DFT results

formula & space group & case & functional & remark & result \\
\hline
an extra Al atom in hydrogenated amorphous silicon carbide (SiC:H) with 42% H & - & charge +1, Fermi level at mid-gap, mean over cells' lowest sites & r2SCAN & not checked against measurements; the glass is a bond-switching model & dissolution energy relative to bulk Al 1.60 eV; solution energy (atomic Al reference) -1.99 eV \\
amorphous SiO2 of low density & - & one NH3 molecule, at one cell's lowest site, centred 2.16 Å from the nearest atom of the undisturbed glass, closest contact N to Si 1.90 Å & r2SCAN+rVV10 & not checked against measurements; the glass is a bond-switching model & E_sol (vs. free gas, < 0 if bound) -0.77 eV; zero-point energy (ZPE) contribution to the energy of solution 0.16 eV \\
scandium trialuminide & Pm-3m & substitutional Au on the Sc site, element-rich limits at μ_i = μ_i(pure element) or where a vacancy formation energy reaches zero, other compounds neglected & r2SCAN & not checked against measurements & E_sol(Au), Al-rich, μ_Au = E_bulk(Au) 0.69 eV; E_sol(Au), Sc-rich, μ_Au = E_bulk(Au) 2.65 eV \\
an extra Zn atom in amorphous MgAl2O4 & - & charge 0, mean over cells' lowest sites & r2SCAN+rVV10 on r2SCAN geometries & not checked against measurements; a learned potential made the glass & dissolution energy relative to bulk Zn 1.90 eV; solution energy (atomic Zn reference) 0.22 eV \\
molybdenum & Im-3m & B interstitial, most favorable B site, 6-fold coordinated by Mo, μ_B = μ(α-rhombohedral B) & r2SCAN & this method missed its lab check on heats of solution & E_sol (no ZPE) 1.71 eV \\
non-crystalline SiCN hydrogenated to 21 at.% H (cell formula Si46N32C26H28) & - & one Kr atom, min.-energy site, 1 cell, d(center–nearest atom) = 2.08 Å in pristine glass, min. contact d(Kr···H) = 2.63 Å & r2SCAN on r2SCAN+rVV10 geometries & not checked against measurements; the glass is a bond-switching model; bonds of the glass change & E_sol (vs. free gas, < 0 if bound) 0.18 eV \\
dimolybdenum nitride & I4_1/amd & substitutional Ni on the N site & r2SCAN & not checked against measurements; the host's order may not be its lowest; the perfect host can distort, which makes this less sure & Ni impurity formation energy, referenced to bulk Ni and N2 3.82 eV \\
an extra Rh atom in hydrogenated amorphous silicon carbonitride (SiCN:H) with 39% H & - & charge +3, Fermi level at mid-gap, mean over cells' lowest sites & DD-PBE0 on r2SCAN geometries & not checked against measurements; the glass is a bond-switching model & solution energy (atomic Rh reference) 2.05 eV \\
an extra Na atom in amorphous Si3N4 & - & charge +1, Fermi level at mid-gap, mean over cells' lowest sites & HSE06 on r2SCAN geometries & not checked against measurements; a learned potential made the glass; the guest binds to a flaw of the glass in some cells & solution energy (atomic Na reference) -1.99 eV \\
amorphous organosilicate dielectric (SiCOH) averaging 0.67 methyl groups per silicon atom (simulated as Si27C18O45H54) & - & one Kr atom, min.-energy site, 1 cell, d(center–nearest atom) = 2.77 Å in pristine glass, min. contact d(Kr···H) = 2.90 Å & rev-vdW-DF2 on r2SCAN+rVV10 geometries & not checked against measurements; the glass is a bond-switching model & E_sol (vs. free gas, < 0 if bound) -0.24 eV \\
titanium disilicide & Fddd & bound S–vacancy pair, with the vacancy on the Ti site,, S with 4 Ti and 6 Si neighbors, one Si leaving its site to form the antisite Si_Ti, incl. vacancy formation, μ_S from H2S consumed and H2 released, μ_Ti from pure Ti & PBEsol on rescaled r2SCAN geometries & not checked against measurements & E_sol (no ZPE) 3.95 eV; energy of dissolution (r2SCAN ZPVE included) 3.86 eV \\
Ru & P63/mmc & Ti on Ru's site & r2SCAN & not checked against measurements & dissolution energy of Ti, referenced to bulk Ti -1.18 eV \\
ruthenium aluminide & Pm-3m & bound C–vacancy pair, with the vacancy on the Al site,, C coordinated by 4 Ru and 1 Al, vacancy formation energy included, C from CH4 releasing H2, removed Al referenced to elemental Al & r2SCAN+rVV10 on rescaled r2SCAN geometries & not checked against measurements & E_sol (no ZPE) 5.22 eV; energy of dissolution (r2SCAN ZPVE included) 4.65 eV \\